{"compound": "Pt2B", "space_group": "P63/mmc", "system": "Hf substituting for Pt, 1 in 16", "method": "DFT-r2SCAN", "N(E) within ~0.4 eV of E_F [states/eV per atom]": 0.375}